DFT results

compound  case  theory  remark  C_Q (e²qQ/h) of ⁷¹Ga [MHz]
reduced-density amorphous InGaZnO4 (ρ = 5.53 g cm⁻³)  Ga atom (bonded to 4 O at 1.84 to 1.88 Å), pristine, quenched model 5  LAK on r²SCAN geometries  such values missed their lab check; a learned potential made the glass  12.6